Simulation summary

* CuTc2O8 in P-1: HSE calculated band gap 3.74 eV
* ordered Hf0.75Ti0.25N in R-3m: HSE calculated band gap 0.00 eV
* C8H7N3O4 in P-1: HSE calculated band gap 3.39 eV
* Bi2ReO6 in Aea2: HSE calculated band gap 0.00 eV
* V4CrSi3 in I4/mcm: r²SCAN calculated band gap 0.00 eV
* Sc2BC2 in I4/mmm: r²SCAN calculated band gap 0.00 eV
* Mg2NiGe in P63/mmc: HSE calculated band gap 0.00 eV
* Gd2H2I3Br in P3m1: HSE calculated band gap 3.91 eV
* K2Au3 in Immm: r²SCAN calculated band gap 0.00 eV
* BaAu8Zn4 in I4/mmm: r²SCAN calculated band gap 0.00 eV
* LaMgCoGe2 in I-4m2: HSE calculated band gap 0.00 eV
* Dy2SiO4Se in Pbcm: HSE (remark: 4f levels left out) calculated band gap 3.72 eV